Calculated properties

Q: What does r2SCAN+rVV10 give for strontium zinc bismuth phosphide (Sr2ZnBiP) in P2_1/m?
A: The Pugh's ductility index (B/G) is 1.73, the longitudinal wave velocity is 3.51 km s⁻¹, the transverse speed of sound is 2.00 km s⁻¹, the average elastic wave velocity v_m is 2.23 km s⁻¹, the Debye temperature is 212 K and the κ_min is 0.43 W m-1 K-1.

Q: What does r2SCAN+U+rVV10 give for Cs4Mn3Cl10 in I4/mmm?
A: The electron density-of-states effective mass is 1.6 mₑ, the effective density of states in the conduction band at 300 K is 4.9e+19 per cm³, the ΔE to next CB (same spin) is 0.01 eV, the hole effective mass m_h* is 5.7 mₑ, the m*_DOS,h is 4.8 mₑ and the effective density of states at the valence band edge at 300 K is 2.7e+20 per cm³.

Task: estimate the r2SCAN shifted to the HSE06 gap result for NaSrScF6 in P-31c.
Answer: direct absorption onset at α = 1 μm⁻¹ 9.40 eV, computed optical absorption onset relative to E_g 0.04 eV, direct absorption onset at α = 10 μm⁻¹ 9.45 eV, direct optical absorption coefficient α at λ = 589 nm 0.00 per μm and limiting efficiency of a 0.5-micrometre-thick solar cell based on the direct absorption spectrum 0.0 %

Task: estimate the r2SCAN+rVV10 result for C14H10ClNO6 in P-1.
Answer: C 2p orbital occupancy per atom 2.6, centroid of the occupied C 2p PDOS (E_VBM = 0) -5.23 eV, H 1s orbital occupancy per atom 0.6, centroid of the occupied H 1s PDOS (E_VBM = 0) -6.75 eV, O 2p orbital occupancy per atom 4.6 and centroid of the occupied O 2p PDOS (E_VBM = 0) -4.84 eV

Task: estimate the r2SCAN+U+rVV10 result for sodium scandium chromium chloride (NaScCrCl6) in C2/c.
Answer: absolute value of the nuclear quadrupole coupling constant of scandium 8.59 MHz, highest Sc NQR frequency 1.84 MHz, electric field gradient (EFG) V_zz at chromium nuclei -8.18 ×10²¹ V/m², asymmetry parameter of the electric field gradient at Cr 0.04, absolute value of the nuclear quadrupole coupling constant of chromium 29.7 MHz and highest Cr NQR frequency 14.8 MHz

Task: estimate the HSE06 hybrid DFT result for potassium strontium neptunium oxide (K2SrNp2O7) in I4/mmm.
Answer: computed electronic band gap 2.40 eV

Q: What does r2SCAN meta-GGA give for LaRhCuAl5 in Imm2?
A: The bulk modulus K is 99 GPa.

Q: What does r2SCAN meta-GGA give for Nd2ZrSe5 in Pnma?
A: The mean atoms-in-molecules (AIM) charge on Nd is 1.88 e, the mean atoms-in-molecules (AIM) charge on Zr is 2.04 e and the mean atoms-in-molecules (AIM) charge on Se is -1.16 e.

Q: What does r2SCAN+rVV10 give for barium lanthanum telluride (BaLa5Te6) in C2/m (remark: metallic, and in good metals electrons carry most of the heat)?
A: The Pugh's ductility index (B/G) is 2.18, the longitudinal wave velocity is 3.75 km s⁻¹, the transverse speed of sound is 2.00 km s⁻¹, the average elastic wave velocity v_m is 2.23 km s⁻¹, the Debye temperature is 203 K and the κ_min is 0.40 W m-1 K-1.

Task: estimate the HSE06 hybrid DFT result for cesium thallium iron iodide (CsTlFe2I8) in P-3.
Answer: max. abs. magnetic moment per Fe atom (within atomic spheres) 3.87 Bohr magnetons and max. abs. magnetic moment per I atom (within atomic spheres) 0.13 Bohr magnetons

Task: estimate the r2SCAN meta-GGA result for the Mössbauer signal from 119Sn nuclei in CuInSn2 intermetallic in R3m.
Answer: average Mössbauer isomer shift (IS) referenced to CaSnO3 or SnO2 2.35 mm/s

Task: estimate the r2SCAN meta-GGA result for francium cobalt manganese sulfide (Fr2CoMnS4) in Fddd.
Answer: T_ord (mean field) 2300 K, asymptotic Curie temperature -2820 K and spin-wave bandwidth 325 meV

Q: What does HSE06 hybrid DFT give for AuAs3Te4 in I4/mmm?
A: The computed electronic band gap is 0.00 eV.

Task: estimate the r2SCAN+rVV10 result for barium strontium arsenide (BaSr2As4) in Fdd2.
Answer: Pugh's ductility index (B/G) 1.69, longitudinal wave velocity 3.83 km s⁻¹, transverse speed of sound 2.20 km s⁻¹, average elastic wave velocity v_m 2.45 km s⁻¹, Debye temperature 235 K and κ_min 0.48 W m-1 K-1

Task: estimate the r2SCAN meta-GGA result for the Mössbauer signal from 99Ru nuclei in barium ruthenium tin boride (BaRu2Sn2B) in P4/mmm.
Answer: Ru Mössbauer isomer shift with respect to ruthenium metal -0.49 mm/s, quadrupolar coupling constant at the Ru nucleus 0.31 mm/s, electric field gradient (EFG) V_zz at ruthenium nuclei 3.96 ×10²¹ V/m² and asymmetry parameter of the electric field gradient at Ru 0.86

Q: What does r2SCAN meta-GGA give for ZrTaNb2Co2 in Fmm2 (remark: metallic, and in good metals electrons carry most of the heat)?
A: The Pugh's ductility index (B/G) is 4.03, the longitudinal wave velocity is 5.03 km s⁻¹, the transverse speed of sound is 2.17 km s⁻¹, the average elastic wave velocity v_m is 2.46 km s⁻¹, the Debye temperature is 290 K and the κ_min is 0.82 W m-1 K-1.

Task: estimate the r2SCAN+rVV10 result for C10H8AgN3O2 in P2/c.
Answer: stiffness coefficient c46 -2.9 GPa

Task: estimate the r2SCAN+U result for Cs2TlUCl6 in Pmmn.
Answer: Cs 5p orbital occupancy per atom 6.0, centroid of the occupied Cs 5p PDOS (E_VBM = 0) -9.48 eV, Tl 6s orbital occupancy per atom 1.9, centroid of the occupied Tl 6s PDOS (E_VBM = 0) -5.34 eV, Tl 6p orbital occupancy per atom 0.7 and U 6d orbital occupancy per atom 1.7

Task: estimate the r2SCAN meta-GGA result for Sr3Ga8 intermetallic in Immm.
Answer: stiffness coefficient c11 117 GPa, stiffness coefficient c12 27.9 GPa, stiffness coefficient c13 28.0 GPa, stiffness coefficient c22 67.7 GPa, stiffness coefficient c23 30.1 GPa and stiffness coefficient c33 119 GPa

Q: What does r2SCAN meta-GGA give for cobalt nickel silicide (CoNiSi) in Pnma?
A: The partial DOS of Co 3d states at E_F per eV and Co atom is 0.87, the partial DOS of Ni 3d states at E_F per eV and Ni atom is 0.62 and the partial DOS of Si 3p states at E_F per eV and Si atom is 0.16.

Task: estimate the r2SCAN meta-GGA result for magnesium manganese sulfide (Mg3Mn4S8) in C2/m.
Answer: logarithmic derivative of the magnetic moment with respect to volume 0.20 and modulus of hydrostatic compression 72.7 GPa

Q: What does HSE06 hybrid DFT give for NiMgNaIO6 in P312?
A: The computed lowest direct bandgap is 3.82 eV and the computed band gap including spin-orbit coupling is 3.79 eV.

Q: What does r2SCAN meta-GGA give for Ta6WRh intermetallic in I4/mmm?
A: The imaginary dielectric function ε_2 (interband only) at 0.5 eV is 78, the imaginary dielectric function ε_2 (interband only) at 0.75 eV is 50, the imaginary dielectric function ε_2 (interband only) at 1 eV is 47, the imaginary dielectric function ε_2 (interband only) at 1.25 eV is 45, the imaginary dielectric function ε_2 (interband only) at 1.5 eV is 35 and the imaginary dielectric function ε_2 (interband only) at 2 eV is 25.

Q: What does r2SCAN meta-GGA give for Ho5In3 intermetallic in I4/mcm?
A: The stiffness coefficient c11 is 127 GPa, the stiffness coefficient c12 is 33.8 GPa, the stiffness coefficient c13 is 33.9 GPa, the stiffness coefficient c33 is 85.1 GPa, the stiffness coefficient c44 is 12.9 GPa and the stiffness coefficient c66 is 49.4 GPa.

Task: estimate the r2SCAN meta-GGA result for magnesium tin selenide (MgSnSe2) in R-3m.
Answer: Pugh's ductility index (B/G) 1.88, longitudinal wave velocity 4.43 km s⁻¹, transverse speed of sound 2.47 km s⁻¹, average elastic wave velocity v_m 2.75 km s⁻¹, Debye temperature 283 K and κ_min 0.62 W m-1 K-1

Q: What does r2SCAN meta-GGA give for Mg5TiIr6 intermetallic in Immm?
A: The Re ε_r at 633 nm wavelength is 0.51 and the imaginary part of the dielectric constant at a wavelength of 633 nm is 15.

Task: estimate the r2SCAN meta-GGA result for Sr2NiSn6 intermetallic in Amm2.
Answer: Ni 3d orbital occupancy per atom 9.0, occupied Ni 3d band center relative to the Fermi level -1.70 eV, Sn 5s orbital occupancy per atom 1.5, occupied Sn 5s band center relative to the Fermi level -7.13 eV, Sn 5p orbital occupancy per atom 2.9 and occupied Sn 5p band center relative to the Fermi level -2.39 eV

Task: estimate the r2SCAN meta-GGA result for CaAlB3O7 in Cmme.
Answer: absolute value of the nuclear quadrupole coupling constant of aluminum 12.4 MHz and highest Al NQR frequency 3.56 MHz

Task: estimate the r2SCAN meta-GGA result for rubidium magnesium manganese hydride (Rb2MgMnH6) in P-3m1.
Answer: conduction-band effective mass 2.90 mₑ

Q: What does r2SCAN meta-GGA give for ScTaRh6 intermetallic in Fm-3m?
A: The stiffness coefficient c11 is 368 GPa, the stiffness coefficient c12 is 185 GPa and the stiffness coefficient c44 is 172 GPa.

Task: estimate the r2SCAN meta-GGA result for NaCm3SiS7 in P6_3.
Answer: magnitude of the Cm spin magnetic moment with spin-orbit coupling 6.57 Bohr magnetons

Q: What does r2SCAN meta-GGA give for lutetium platinum germanide (LuPtGe) in Pnma?
A: The stiffness coefficient c44 is 74.5 GPa, the stiffness coefficient c55 is 63.2 GPa and the stiffness coefficient c66 is 44.4 GPa.